Compound & Symmetry & System & Theory & Remark & Result \\
\hline
V4NiPd & Cmmm & +3% biaxial strain in the (001) plane, other dimensions held & GGA-PBEsol & - & lowest Γ-point phonon frequency excluding acoustic modes (imaginary reported as negative) 75.13 cm⁻¹ \\
Cl2 F2 Ta1 & P2/c, No. 13 & at 4.5 GPa & rVV10 & - & lowest Γ-point phonon frequency excluding acoustic modes (imaginary reported as negative) 71.53 cm⁻¹ \\
magnesium metastannate & Cmcm, No. 63 & - & GGA-PBEsol & - & lowest Γ-point phonon frequency excluding acoustic modes (imaginary reported as negative) -65.93 cm⁻¹ \\
BeCu2BrCl3 & Cm & -2.4% biaxial strain in the (010) plane & GGA-PBEsol & - & lowest Γ-point phonon frequency excluding acoustic modes (imaginary reported as negative) 55.29 cm⁻¹ \\
ordered Rb$_{0.5}$Li$_{0.5}$Br & Immm, No. 71 & - & GGA-PBEsol & - & lowest Γ-point phonon frequency excluding acoustic modes (imaginary reported as negative) 21.58 cm⁻¹; one-third of the trace of the high-frequency dielectric tensor 2.815; long-wavelength refractive index n$_{∞}$ averaged over polarisation directions 1.678 \\
Al5 Bi3 In1 P3 & P3m1, No. 156 & - & GGA-PBEsol & - & lowest Γ-point phonon frequency excluding acoustic modes (imaginary reported as negative) 16.40 cm⁻¹ \\
At2 H1 Lu1 & P6$_{3}$/mmc, No. 194 & - & PET-MAD-S 1.6+D3(BJ) (machine-learned potential) & - & lowest Γ-point phonon frequency excluding acoustic modes (imaginary reported as negative) 14.19 cm⁻¹ \\
Ba1 P1 Rb1 & F-43m, No. 216 & - & PET-OMAD-S (machine-learned potential) & - & lowest Γ-point phonon frequency excluding acoustic modes (imaginary reported as negative) 92.10 cm⁻¹ \\
Mg1 Sc2 Sn1 & P4/mmm, No. 123 & - & HSE & - & lowest Γ-point phonon frequency excluding acoustic modes (imaginary reported as negative) 143.7 cm⁻¹ \\
In1 Ti3 Zn2 & P4/mmm, No. 123 & - & GGA-PBEsol & - & lowest Γ-point phonon frequency excluding acoustic modes (imaginary reported as negative) 87.22 cm⁻¹ \\
Cu1 S1 Tl1 & P4/nmm, No. 129 & - & r²SCAN+rVV10 & doubtful & lowest Γ-point phonon frequency excluding acoustic modes (imaginary reported as negative) 34.05 cm⁻¹ \\
ordered HgS$_{0.5}$Se$_{0.5}$ & P-4m2, No. 115 & - & Stillinger-Weber (force field) & - & lowest Γ-point phonon frequency excluding acoustic modes (imaginary reported as negative) 46.28 cm⁻¹ \\
S3 Se1 Sn1 Ti1 & Pm, No. 6 & - & r²SCAN+D3(BJ) & - & lowest Γ-point phonon frequency excluding acoustic modes (imaginary reported as negative) -78.87 cm⁻¹ \\
Hf1 N2 Ti2 & Immm, No. 71 & at 7.5 GPa & r²SCAN & - & lowest Γ-point phonon frequency excluding acoustic modes (imaginary reported as negative) 158.0 cm⁻¹ \\
WCo & Pmma & -0.75% biaxial strain in the (001) plane & r²SCAN & - & lowest Γ-point phonon frequency excluding acoustic modes (imaginary reported as negative) 63.81 cm⁻¹ \\
SiTe2 & Ibam & +1.5% biaxial strain in the (001) plane, other dimensions held & rVV10 & - & lowest Γ-point phonon frequency excluding acoustic modes (imaginary reported as negative) 42.26 cm⁻¹ \\
N3 Y2 Zr1 & P-3m1, No. 164 & at 16 GPa & GGA-PBEsol & - & lowest Γ-point phonon frequency excluding acoustic modes (imaginary reported as negative) 155.9 cm⁻¹ \\
trinickel boride & R-3c, No. 167 & - & GGA-PBEsol & - & lowest Γ-point phonon frequency excluding acoustic modes (imaginary reported as negative) 82.46 cm⁻¹ \\
Cl1 I1 Mg1 O2 Pb1 Sr1 & Cm, No. 8 & - & GGA-PBEsol & - & lowest Γ-point phonon frequency excluding acoustic modes (imaginary reported as negative) 58.39 cm⁻¹; one-third of the trace of the high-frequency dielectric tensor 4.421; long-wavelength refractive index n$_{∞}$ averaged over polarisation directions 2.103 \\
K2NaIrH6 & Fm-3m & -0.8% biaxial strain in the (110) plane & GGA-PBEsol & - & lowest Γ-point phonon frequency excluding acoustic modes (imaginary reported as negative) 123.9 cm⁻¹; one-third of the trace of the high-frequency dielectric tensor 3.547; long-wavelength refractive index n$_{∞}$ averaged over polarisation directions 1.883 \\
Ge4 Si3 Zr1 & R3m, No. 160 & - & GGA-PBEsol & - & lowest Γ-point phonon frequency excluding acoustic modes (imaginary reported as negative) -34.35 cm⁻¹ \\
Ag2 Ca1 Ga1 Ge1 & I4mm, No. 107 & - & MACE-MPA-0 (machine-learned potential) & - & lowest Γ-point phonon frequency excluding acoustic modes (imaginary reported as negative) 56.94 cm⁻¹ \\
Co4 Rh1 & R-3m, No. 166 & - & PET-OMat-S (machine-learned potential) & - & lowest Γ-point phonon frequency excluding acoustic modes (imaginary reported as negative) 81.43 cm⁻¹ \\
Br6 Cd1 Si1 & R-3, No. 148 & - & SG4 & - & lowest Γ-point phonon frequency excluding acoustic modes (imaginary reported as negative) 45.64 cm⁻¹ \\
Ni1 Ti2 & I4/mmm, No. 139 & - & HSE & - & lowest Γ-point phonon frequency excluding acoustic modes (imaginary reported as negative) 170.3 cm⁻¹ \\
PbCd2ZnSe4 & Pm & +2.4% biaxial strain in the (001) plane & GGA-PBEsol & - & lowest Γ-point phonon frequency excluding acoustic modes (imaginary reported as negative) 20.04 cm⁻¹ \\
Se7 Ta1 Te1 W3 & P3m1, No. 156 & - & rVV10 & - & lowest Γ-point phonon frequency excluding acoustic modes (imaginary reported as negative) 13.57 cm⁻¹ \\
ordered In$_{0.6}$Ga$_{0.4}$N & I-4m2, No. 119 & - & PET-OMAD-S (machine-learned potential) & - & lowest Γ-point phonon frequency excluding acoustic modes (imaginary reported as negative) 80.78 cm⁻¹; direction-averaged lattice contribution to the thermal conductivity at 300 K 58.37 W/(m·K); lattice thermal conductivity perpendicular to the c axis at 300 K 68.45 W/(m·K); mean κ$_{lat}$ of the monoisotopic crystal at T = 300 K 60.42 W/(m·K) \\
L12 ZrAl3 & Pm-3m & - & optB88-vdW & - & lowest Γ-point phonon frequency excluding acoustic modes (imaginary reported as negative) 189.0 cm⁻¹ \\
Ag2 O4 Si1 Zn1 & Pc, No. 7 & -1% uniaxial strain along [001] & GGA-PBEsol & - & lowest Γ-point phonon frequency excluding acoustic modes (imaginary reported as negative) 37.87 cm⁻¹ \\
Al2 Cu3 Ni1 & P-3m1, No. 164 & - & HSE & - & lowest Γ-point phonon frequency excluding acoustic modes (imaginary reported as negative) 68.19 cm⁻¹ \\
Ca2 Ga1 O6 Pt1 & R-3, No. 148 & at 16 GPa & GGA-PBEsol & - & lowest Γ-point phonon frequency excluding acoustic modes (imaginary reported as negative) 80.63 cm⁻¹ \\